Calculated properties

We ran MACE-MPA-0 (machine-learned potential) on a neutral Fe-on-Ni antisite (next to 2 Fe, 2 Mn, 6 Ni and 2 Pd) in MnFePd3Ni3 (P4mm) (32-atom cell, from the pure elements) and found that its ΔEf is 0.21 eV.
When a neutral Si vacancy defect (site 4 of 4) in Ir1 Nb4 Pd3 Si4 (#6) (24-atom cell, μi = μi(pure element)) is calculated with HSE06 hybrid DFT (remark: doubtful: it includes the strain energy of another functional's geometry), the ΔEf is 3.37 eV.
When a neutral S vacancy (next to 3 Cd and 1 Mg) in Mg2Cd2S3Te (R3m) (32-atom cell, from the pure elements) is calculated with r²SCAN+D3(BJ) (remark: doubtful: it includes the strain energy of another functional's geometry), the ΔEf is 3.92 eV.
When a neutral Hf antisite on the Pt site in Al2 Hf2 Pt1 (#127) (40-atom cell, μi = μi(pure element)) is calculated with DFT (PBEsol), the ΔEf is 4.19 eV.
We ran DFT (PBEsol) on a neutral Si vacancy defect (5-fold site) in Ca2 Ga1 Pt7 Si3 (#119) (26-atom cell, μi = μi(pure element)) and found that its ΔEf is 3.25 eV.
We ran r2SCAN meta-GGA on a neutral Pd vacancy (9-fold site) in Ca3Pd4Bi2 (C2/m) (36-atom cell, from the pure elements) and found that its ΔEf is 0.96 eV.
When a neutral Au antisite on the Y site in Au3 Ca2 Y1 (#65) (24-atom cell, μi = μi(pure element)) is calculated with r²SCAN+SOC (remark: doubtful: it includes the strain energy of another functional's geometry), the ΔEf is 0.73 eV.
We ran r2SCAN meta-GGA on a neutral Si antisite on the Ge site in ordered Si0.5Ge0.5 (#91) (supercell size: 64 atoms, chemical potential limit: Si-rich) and found that its ΔEf is 0.02 eV.
When a neutral As vacancy defect (site 4 of 7) in ordered GaAs0.875Sb0.125 (#6) (32-atom cell, μi = μi(pure element)) is calculated with r2SCAN meta-GGA, the ΔEf is 3.47 eV.
When a neutral Se antisite on the Te site in Se1 Te1 W1 (#59) (24-atom cell, μi = μi(pure element)) is calculated with r2SCAN meta-GGA (remark: doubtful: it includes the strain energy of another functional's geometry), the ΔEf is -0.81 eV.
We ran r2SCAN meta-GGA on a neutral Se vacancy defect (site 4 of 5) in a sheet of S5 Se5 Sn4 Ti1 (30-atom cell, μi = μi(pure element)) and found that its ΔEf is 1.42 eV.
We ran DFT (PBEsol) on the neutral F interstitial in I1 O6 Pb1 Sc1 (#149) (27-atom cell, μi = μi(pure element)) and found that its ΔEf is -1.02 eV.
When a neutral Pd antisite on the Rh site in Al4 La1 Pd2 Rh1 (#166) (32-atom cell, μi = μi(pure element)) is calculated with PET-OMat-S (machine-learned potential), the ΔEf is 0.42 eV.
We ran MS0 on a neutral Nb antisite on the Te site in Li1 Nb1 Te2 (#194) (32-atom cell, μi = μi(pure element)) (remark: doubtful: it includes the strain energy of another functional's geometry) and found that its ΔEf is 4.82 eV.
When a neutral Al interstitial in AlF3 (Pm-3m) (64-atom cell, Al-rich) is calculated with rev-vdW-DF2 (remark: doubtful: it includes the strain energy of another functional's geometry), the ΔEf is 6.67 eV.
When a neutral N vacancy (next to 1 In, 1 Sc and 4 Y) in Y2ScInN4 (Cmmm) (32-atom cell, from the pure elements) is calculated with SCAN+rVV10 (remark: doubtful: it includes the strain energy of another functional's geometry), the ΔEf is 3.62 eV.
When a neutral S vacancy defect (site 2 of 3) in Hg2 S3 Se1 Zn2 (#6) (32-atom cell, μi = μi(pure element)) is calculated with HSE06 hybrid DFT (remark: doubtful: it includes the strain energy of another functional's geometry), the ΔEf is 2.24 eV.
When a neutral I antisite on the Br site in Br4 Cs2 I2 Pd1 (#139) (36-atom cell, μi = μi(pure element)) is calculated with r²SCAN+D3(BJ)-ATM (remark: doubtful: it includes the strain energy of another functional's geometry), the ΔEf is 0.37 eV.
When a neutral B interstitial in NbCo5 (F-43m) (24-atom cell, Nb-rich) is calculated with HSE06 hybrid DFT (remark: doubtful: it includes the strain energy of another functional's geometry), the ΔEf is 1.41 eV.
When a neutral Au antisite on the Na site (6-fold site) in Au1 Na2 Sn3 (#194) (24-atom cell, μi = μi(pure element)) is calculated with r²SCAN+SOC (remark: doubtful: it includes the strain energy of another functional's geometry), the ΔEf is 1.63 eV.
When a neutral Y antisite on the Zn site in La1 Ru2 Y1 Zn1 (#44) (30-atom cell, μi = μi(pure element)) is calculated with DFT (PBEsol), the ΔEf is 0.44 eV.
When a neutral Al vacancy (site 3 of 8) in Al8PAs5Sb2 (Cm) (32-atom cell, from the pure elements) is calculated with DFT-LDA (remark: doubtful: it includes the strain energy of another functional's geometry), the ΔEf is 4.21 eV.
We ran SevenNet-l3i5 (machine-learned potential) on a neutral Nb antisite on the Bi site in Bi1 Nb1 O4 (#88) (24-atom cell, μi = μi(pure element)) and found that its ΔEf is -0.47 eV.
When a neutral Ru vacancy defect (8-fold site) in Ru5 Si4 W1 (#123) (40-atom cell, μi = μi(pure element)) is calculated with DFT (PBEsol), the ΔEf is 2.53 eV.